According to PET-OMAD-S+D3(BJ) (machine-learned potential), Ga4TeSe3 in P63mc (+1.5% uniaxial strain along [1-100]) has an energy relative to the unstrained structure of 1.304 meV atom⁻¹ and a uniaxial stress (+ tensile, − compressive) of 1.145 GPa.
At the HSE06 level, AuCs3Ge4 in Pmmn shows a computed E_g (direct) of 1.496 eV.
According to M05-2X, Zr3Sr4O10 in I4/mmm (+3% uniaxial strain along [100]) has a computed E_g (direct) of 8.402 eV.
According to PBEsol+DMFT, V2Ti2CN3 in Cmmm (+3.6% uniaxial strain along [001]) has a computed bandgap of 0.0 eV.
At the EAM (force field) level, Co4Pd3Cu in Immm shows an arithmetic mean of the Voigt and Reuss shear moduli of 54.72 GPa, an E_VRH of 148.3 GPa, a Poisson's ratio ν_H in the Hill approximation of 0.355, a polycrystalline longitudinal sound velocity of 4.922 km/s, a polycrystalline transverse sound velocity of 2.334 km/s and a Debye temperature derived from elastic moduli of 334.4 K.
According to r2SCAN-L, Al4GaB3N8 in P3m1 has a conduction-band effective mass of 0.88 m_0.
According to MACE-MPA-0 (machine-learned potential), Mg4CdSnS6 in P2/m has an arithmetic mean of the Voigt and Reuss shear moduli of 33.95 GPa, an E_VRH of 87.08 GPa, a Poisson's ratio ν_H in the Hill approximation of 0.282, a polycrystalline longitudinal sound velocity of 5.516 km/s, a polycrystalline transverse sound velocity of 3.037 km/s and a Debye temperature derived from elastic moduli of 373.9 K.
According to LDA, Ag2Co4MoTi in P-4m2 has a mean density of states in a window of roughly ±0.2 eV centred on E_F of 0.570 states/eV per atom.
According to PBEsol+DMFT, Ni2Mg in Pnma (on the lattice of MgPd2) has a largest persistent d-electron local moment in the paramagnet of 0.314 μ_B, a maximum short-time (τ = 0) d-shell moment of 0.982 μ_B and a quasiparticle mass renormalization of 2.351.
According to r2SCAN, AlGaNAs in Pmm2 has an average volume per atom of 16 Å3/atom.
According to PBEsol+DMFT, Co3Ta in I4/mmm has a largest persistent d-electron local moment in the paramagnet of 0.433 μ_B, a maximum short-time (τ = 0) d-shell moment of 1.485 μ_B and a quasiparticle mass renormalization of 1.634.
At the SG4 level, MoTaS2Se2 in R3m (remark: doubtful: it includes the strain energy of another functional's geometry) shows an enthalpy of formation of -0.9 eV per atom.
According to rVV10, C3H3BrN2O3 in P21/m (+0.5% biaxial strain in the (100) plane) (remark: doubtful) has a m_h* (harmonic average over directions) of 2.927 m_0.
According to TM, ZrGa12 in Fm-3m has an enthalpy of formation of 0.3 eV per atom.
At the MS2 level, RuPt2NiAl4 in Cmmm (remark: doubtful: it includes the strain energy of another functional's geometry) shows an enthalpy of formation of -0.9 eV per atom.
According to PBEsol, HfAg2Rb2S4 in C222 has a lowest zone-centre optic mode frequency (negative when imaginary) of 29.12 cm-1, a direction-averaged optical dielectric constant of 4.732 and a zero-frequency electronic refractive index (directional average) of 2.175.